Calculated properties

the reaction Ti(N(CH3)2)4(g) + 2/3 Si3H8(g) → TiSi2(s) + 4 CH3NCH2(g) + 14/3 H2(g) by ωB97M(2) with measured sublimation enthalpies and rev-vdW-DF2's formation energy of the solid (remark: the same calculation in ωB97M-V missed its lab check) → reaction enthalpy at 298 K 3.49 eV
amorphous Al2O3 with a surface OH density of 7.2 nm⁻², C atom (bonded to H and 2 C; one of 5 alike) of intact adsorbed aniline, coverage 0.90 per nm² by PBEsol ΔSCF on r2SCAN+rVV10 geometries (remark: one small patch, and a learned potential made the glass; the surface is metastable, as it has a lower form) → core-level C 1s binding energy (from the vacuum level of the adsorbate-free surface, calibrated to one measured line) 290.20 eV